r2SCAN meta-GGA gives Ti2Cr3Si (P63/mmc) a D_calc of 5.86 g/cm^3, a formation energy ΔE_cp relative to the most competing phases of 140 meV/atom, a cohesion energy of 4.30 eV/atom and an electronic density of states at the Fermi level N(E_F) of 0.89 per eV per atom.
r2SCAN+rVV10 predicts that PbSnTeSe (R3m) has a D_calc of 7.29 g/cm^3, a formation energy ΔE_cp relative to the most competing phases of 26 meV/atom and a cohesion energy of 3.40 eV/atom.